Formula & Symmetry & System & Method & Remark & Result \\
\hline
IrSi & Pnma & interstitial S, most stable site, S next to 1 Si and 3 Ir, host Si displaced off the lattice sites & r2SCAN & rough, from a coarse k-mesh & Ω_rel 19.8 Å3 \\
pre-reaction complex of the gas-phase protolysis Ga(CH₃)₃ + CH₃SH → Ga(CH₃S)(CH₃)₂ + CH₄ & - & singlet spin state & PW6B95-D3(BJ)//ωB97X-D3(BJ) & not checked against measurements & H(298 K) − ΣH(free reactants, 298 K) -40.5 kJ mol⁻¹ \\
clean GaP(001)-(2×4) mixed-dimer reconstruction & - & reaction H2S(g) → SH* + H* (dissociative adsorption; SH goes to the Ga atom and H to the P atom) at the two atoms of one dimer (bare Ga and bare P), periodic cell with a 2.36 nm² cross section & transition-state theory on r²SCAN+rVV10 & this method missed its lab check on barriers & common logarithm of the reaction rate in s⁻¹ per open site under 1 Torr of reactant gas at 400 °C 4.8; common logarithm of the reaction rate in s⁻¹ per open site under 1 Torr of reactant gas at 550 °C 4.4; common logarithm of the reaction rate in s⁻¹ per open site under 1 Torr of reactant gas at 700 °C 4.2; log10(k/s⁻¹) from the adsorbed state at 400 °C 10.7; log10(k/s⁻¹) from the adsorbed state at 550 °C 11.0; log10(k/s⁻¹) from the adsorbed state at 700 °C 11.2 \\
a-InGaZnO₄ (6.9 OH/nm²) & - & band of the bend of OH bonded to Ga and In (mixed with the C-C stretch of CH3 bonded to C; the higher in wavenumber of 2 such; 2 modes per cell) at the reacting site after the step O-H* + Si(OEt)4 → O-Si(OEt)3* + EtOH, lateral cell size 1.2 nm² & r²SCAN+rVV10 & such values missed their lab check in r2SCAN+rVV10; one small patch, and a learned potential made the glass; the product may have lower forms & lower end of the band's harmonic frequency range 948 cm^-1; highest harmonic frequency in the band 954 cm^-1 \\
amorphous ternary oxide containing indium and zinc in a mole ratio of 1 to 5 & - & O atom (bonded to 2 In and 2 Zn; 2.42 Å from the defect) at an O vacancy (charge +2; the missing O was bonded to 2 In and 2 Zn; nearest metals In at 2.2 Å, Zn at 2.2 Å, In at 2.4 Å, Zn at 2.5 Å and Zn at 3.2 Å) & LAK on r²SCAN geometries & such values missed their lab check; a learned potential made the glass; the structure isn't a minimum in HSE06 & ¹⁷O QCC (C_Q) 3.02 MHz \\
4H-CSi & P6₃mc & C vacancy defect neighboring Si-site Sc, 4H polytype, charge -2, spin 1/2, on the hexagonal site of C and the quasi-cubic site of Si, about Cs symmetry, nucleus: Si with 3 C at 1.91 to 1.92 Å, 2.67 Å from the atom with the most spin & DD-PBE0 on HSE06 geometries & the isotropic part lacks core polarization & ²⁹Si a_iso 24.2 MHz; ²⁹Si anisotropic hyperfine parameter b (with A∥ = a + 2b) 0.93 MHz \\
NTa & P-6m2 & Rh diffusing by the vacancy mechanism, on the Ta sublattice, in a pair with one Ta vacancy & optB86b-vdW on r²SCAN geometries & not checked against measurements; activation energies built on it missed their lab check & in-plane migration barrier, (001) plane 3.59 eV; upper-bound activation energy for migration in three dimensions 4.20 eV; energy of the highest solute–vacancy exchange transition state above the lowest-energy solute–vacancy pair 2.98 eV \\
amorphous ternary oxide containing gallium and zinc in a mole ratio of 1 to 5 & - & O atom (bonded to 4 Zn; 3.87 Å from the defect) at an O vacancy holding two H (charge +2; as one H on metal and a hydroxyl; the missing O was bonded to 4 Zn; nearest metals Zn at 1.9 Å, Zn at 2.0 Å, Zn at 2.4 Å, Zn at 2.7 Å and Zn at 3.5 Å) & HSE06 on r²SCAN geometries & such values missed their lab check; a learned potential made the glass & ¹⁷O QCC (C_Q) -2.76 MHz \\
HfO₄Zr & Pc & O-site S, O position, neighbour shell 2 Hf + 1 Zr averaging 2.11 Å, spin moment 0 μB at q = +4, 1 μB at q = +3, metastable at q = +4 & r²SCAN + one-dimensional multiphonon theory with HSE06 coupling & it has rearranged away from the named sites; one charge is never the lowest (negative U); other routes probably dominate; depends on where the coupling is taken; such values missed their lab check badly, and real capture can be far faster & direct nonradiative multiphonon electron capture cross section at T = 300 K, initial charge state +4 3.8e-23 cm² \\
bare Ir(111) surface & - & surface Ir atom (bonded to 9 Ir, and to F of the adsorbate; level with the adsorbate-free surface's top heavy atom; Ir-Ir 2.65 to 2.77 Å, Ir-adsorbate F 2.20 Å; one of 2 alike) beside the adsorbed product of the step WF6 → WF5* + F*, coverage = 0.98/nm2 & r²SCAN ΔSCF on r²SCAN+rVV10 geometries & its lab check passed, but had no case like this; the product may have lower forms & binding energy of the Ir 4f7/2 photoemission line (zero at the Fermi level, calibrated using one measured line) 60.56 eV; ΔBE(Ir 4f7/2) vs. the substrate peak -0.25 eV; Ir 4f7/2 CLS in the initial-state approximation, relative to the substrate peak -0.24 eV; ΔBE_final(Ir 4f7/2) vs. substrate peak -0.01 eV \\
hydroxylated hexagonal La₂O₃(0001) surface at a coverage of 10.0 OH nm⁻² & - & F atom (bonded to 3 La of the surface) of reacted ClF3 (split into ClF2 (on La) and F (on La)), coverage = 0.83/nm2 & r²SCAN ΔSCF on r²SCAN+rVV10 geometries & not checked against measurements; one of several forms of this termination; the surface is metastable, as it has a lower form; other products may be lower & initial-state F 1s core-level shift vs. F bonded to Cl in gas-phase ClF₃, averaged over 3 such atoms -4.29 eV \\
surface reaction HCOOH_ads → HCOO_ads + H_ads on Mo(110) with 1.7 × 10¹⁴ cm⁻² of preadsorbed C₆H₆ & - & simulation cell of 1.75 nm² in the surface plane & RPBE//rev-vdW-DF2 & not checked against measurements & reaction energy at infinite separation of the adsorbed species -0.96 eV \\
Ga/Lu co-doped zinc-blende AlN (12.5% Ga and 12.5% Lu, as fractions of cation sites) & - & zero stress, one Al₃₆Ga₆Lu₆N₄₈ special quasirandom structure (SQS) & PBEsol & not checked against measurements & lattice parameter a 4.479 Å \\
β-Ga₂O₃ & - & O-site S neighboring Ga-site Li, energetically preferred configuration in each charge state & r2SCAN & its two charges lie on unlike sites or axes; not checked against measurements & ε(2+/0) − Ev 1.48 eV; pressure dependence of the (+2/0) level above EV, d(ET − EV)/dP -14 meV/GPa; d[EC − ε(+2/0)]/dP 59 meV/GPa \\
(CH₃)₂NNH₂* dissociation to N(CH₃)₂* + NH₂* on Rh(111) with 1.9 acac/nm² preadsorbed & - & 1.57 nm² cell, acac: acetylacetonate & harmonic transition-state theory on optB88-vdW//rev-vdW-DF2 & the same calculation in rev-vdW-DF2 missed its lab check on clean surfaces' barriers; any barrier to entering the layer is left out; may be too fast, as any rise to the separated fragments isn't counted & log10 γ (reaction probability per gas-phase collision with the surface, no blocking by the layer, 300 °C) 0.0 \\
adsorption structure of NbCl₅ on bare, non-hydroxylated m-HfO₂(-111) & - & not dissociated, surface concentration 0.76E14 cm-2 & HSE06-D3//r²SCAN+rVV10 & not checked against measurements; at best metastable, as a reacted form is lower in r2SCAN+rVV10 & binding energy to the surface (negative if bound) -3.70 eV \\
dissociation of adsorbed HCOOH to adsorbed CHOH and O on Ru(10-15) with 1.8 preadsorbed acetylacetonate ligands per nm² & - & 1.69 nm² cell, acac: acetylacetonate & RPBE//rev-vdW-DF2 & the barrier may be far too high, as the path may not begin at the reactant's lowest pose; the barrier may be too low, as DFT didn't follow the whole path & activation energy (Ea) relative to the adsorbed reactant state 0.97 eV; activation barrier for the back reaction starting from separately adsorbed products 1.88 eV \\
OH-terminated amorphous SiO₂ (4.1 OH nm⁻²) & - & reaction (O)2SiH(NMe2)* + H2O → (O)2SiH(OH)* + HNMe2 (co-reactant's ligand exchange; following O-H* + SiH(NMe2)3 → O-SiH(NMe2)2* + HNMe2 and then O-H* + O-SiH(NMe2)2* → (O)2SiH(NMe2)* + HNMe2; the grafted Si is bonded to two O of the surface), periodic cell with a 1.45 nm² cross section & transition-state theory on RPBE//r²SCAN+rVV10 & r2SCAN+rVV10 missed its lab check on barriers; one patch of a glass that a learned potential made & common logarithm of the reaction rate in s⁻¹ per open site under 1 Torr of reactant gas at 100 °C -8.3; common logarithm of the reaction rate in s⁻¹ per open site under 1 Torr of reactant gas at 200 °C -6.3; common logarithm of the reaction rate in s⁻¹ per open site under 1 Torr of reactant gas at 300 °C -4.9; common logarithm of the reaction rate in s⁻¹ per open site under 1 Torr of reactant gas at 400 °C -4.0 \\
GeO₂ on (001) germanium & - & Ge atom (bonded to 1 H at 1.51 Å, 1 O at 1.76 Å and 2 Ge at 2.43 to 2.45 Å; 0.9 Å into the Ge from the interface) in a stack & r²SCAN ΔSCF on HSE06 geometries & atoms' shifts narrowly missed their lab check; one small model of the interface & Ge 2p CLS vs. mean BE inside the Ge 0.38 eV \\
gaseous GaCl3(thf) & - & name: trichloro(tetrahydrofuran)gallium & binary-encounter-Bethe (BEB) theory on G0W0 levels//ωB97X-D3(BJ) & this method missed its lab check & maximum total electron-impact ionization cross section 24.5 Å² \\
the aqueous cleavage of the Si-Si bond of SiF3-SiH2PH2 (a cluster model of phosphorus-doped silicon) by HF & - & 3 further explicit waters, etchant at 1 mol/L, associative path & LC-ωPBE-D3(BJ)/SMD//B3LYP-D4 & this method missed its lab check & G_rel of the reactant complex (RC) at 25 °C, with the infinitely separated reactants set to zero 31.5 kJ mol⁻¹; Gibbs energy of the first transition state relative to the separated reactants (Si-F forms, Si-O forms and H transfer, 25 °C) 51.9 kJ/mol; ΔG(INT) vs. separated reactants (adduct, 25 °C) 34.3 kJ mol⁻¹; G_TS2 − ΣG(isolated reactants) at 25 °C (cleavage of the Si–Si bond and transfer of H) 120.1 kJ mol⁻¹; Gibbs free energy of the product complex relative to the separated reactants at 25 °C -89.3 kJ mol⁻¹ \\
SiHMe3 adsorbed on hydroxylated rutile SnO2(110), with 4.7 terminal OH and 4.7 bridging OH per nm² & - & not dissociated, surface concentration 0.78E14 cm-2 & r²SCAN+rVV10 & at best metastable, as a reacted form is lower in r2SCAN+rVV10 & net QTAIM charge of the adsorbate 0.01 e; adsorbate-induced shift of the vacuum level -0.10 eV \\
clean C54-TiSi₂(001) slab & - & N atom (in C6H18HfN3; bonded to 2 C and Hf) of reacted HfCp(NMe2)3 (split into C6H18HfN3 (on Si and Ti) and C5H5 (on Ti)), coverage = 0.64/nm2 & r²SCAN+rVV10 & the thin slab distorts; the surface is metastable, as it has a lower form; other products may be lower & minimum N–C bond length 1.44 Å; longest N–C bond length 1.45 Å; nitrogen–hafnium bond length 2.06 Å; height relative to the topmost heavy atom of the surface before adsorption 4.3 Å \\
amorphous Al₂O₃ with a surface fluorine density of 7.2 nm⁻² & - & Si atom (bonded to 2 N and 2 C) of intact adsorbed SiMe2(NMe2)2, coverage = 0.90/nm2 & r²SCAN+rVV10 & one small patch, and a learned potential made the glass; the surface is metastable, as it has a lower form & minimum Si–N bond length 1.79 Å; longest Si–N bond length 1.82 Å; minimum Si–C bond length 1.85 Å; longest Si–C bond length 1.87 Å; height relative to the topmost heavy atom of the surface before adsorption 1.4 Å \\